Simulation summary

Within r²SCAN, Ni substituting for Rh in A15 Cr3Rh (space group Pm-3n) (1 in 8) is found to have a density of states within about 0.4 eV of the Fermi level of 1.335 states/eV per atom.